DFT results

formula	symmetry	method	calculated band gap with spin-orbit coupling [eV]
PuFeAl	C2/m, No. 12	r²SCAN	0.00